At the r2SCAN level, MgPdTe in Pnma, no. 62 shows a states at the Fermi level per eV per atom of its element (Pd 4d) of 0.015, a states at the Fermi level per eV per atom of its element (Te 5s) of 0.004 and a states at the Fermi level per eV per atom of its element (Te 5p) of 0.034.
According to r2SCAN, LaFe₂Ga₃ in Cmcm, no. 63 has a states at the Fermi level per eV per atom of its element (La 5d) of 0.56, a states at the Fermi level per eV per atom of its element (La 4f) of 0.089, a states at the Fermi level per eV per atom of its element (Fe 3d) of 0.72, a states at the Fermi level per eV per atom of its element (Ga 4s) of 0.024 and a states at the Fermi level per eV per atom of its element (Ga 4p) of 0.19.
At the r2SCAN level, TaCrAl in Amm2, no. 38 shows a states at the Fermi level per eV per atom of its element (Ta 5d) of 0.59, a states at the Fermi level per eV per atom of its element (Cr 3d) of 0.78 and a states at the Fermi level per eV per atom of its element (Al 3p) of 0.14.
According to r2SCAN, SrZn₄ in I4/mmm, no. 139 has a states at the Fermi level per eV per atom of its element (Sr 4d) of 0.97 and a states at the Fermi level per eV per atom of its element (Zn 3d) of 0.007.
According to r2SCAN, Ti₄C₂AsTe in P6̄m2, no. 187 has a states at the Fermi level per eV per atom of its element (Ti 3d) of 0.69, a states at the Fermi level per eV per atom of its element (C 2p) of 0.058, a states at the Fermi level per eV per atom of its element (As 4s) of 0.008, a states at the Fermi level per eV per atom of its element (As 4p) of 0.26, a states at the Fermi level per eV per atom of its element (Te 5s) of 0.016 and a states at the Fermi level per eV per atom of its element (Te 5p) of 0.18.
According to r2SCAN+rVV10, Pa₂PI₂ in P3̄m1, no. 164 has a states at the Fermi level per eV per atom of its element (Pa 6d) of 0.33, a states at the Fermi level per eV per atom of its element (Pa 5f) of 1.05, a states at the Fermi level per eV per atom of its element (P 3p) of 0.011 and a states at the Fermi level per eV per atom of its element (I 5p) of 0.017.
According to r2SCAN, Zn₂GaAl₄ in R3̄m, no. 166 has a states at the Fermi level per eV per atom of its element (Zn 3d) of 0.013, a states at the Fermi level per eV per atom of its element (Ga 4s) of 0.12, a states at the Fermi level per eV per atom of its element (Ga 4p) of 0.24 and a states at the Fermi level per eV per atom of its element (Al 3p) of 0.24.
At the r2SCAN level, Y₂Ni₁₂As₇ in P6̄, no. 174 shows a states at the Fermi level per eV per atom of its element (Y 4d) of 0.49, a states at the Fermi level per eV per atom of its element (Ni 3d) of 0.59, a states at the Fermi level per eV per atom of its element (As 4s) of 0.024 and a states at the Fermi level per eV per atom of its element (As 4p) of 0.29.